HSE06 run on Si vacancy near the SiO2/4H-SiC(1-100) interface, in 4H-SiC at 1.1 Å from interface 2, a (3C, 1O)-coordinated site (remark: one site in one model; the defect moves or rebonds away from this site; includes a wider rearrangement of the stack; its rebonding leaves an atom further out short of a bond; a broken-symmetry spin state; this method missed its lab check; includes rebonding) finished: ΔQ between the relaxed geometries of charge states 0 and -2 = 15.6 amu^½ Å
HSE06 run on CaF2 (space group Fm-3m), interstitial H, net spin 0 μB at charge +1 and 1 μB at charge 0 (remark: one charge is never the lowest (negative U)) finished: mass-weighted atomic displacement between the relaxed +1 and 0 charge states = 4.57 amu^½ Å, maximum displacement of any atom between the q = +1 and q = 0 geometries = 1.92 angstrom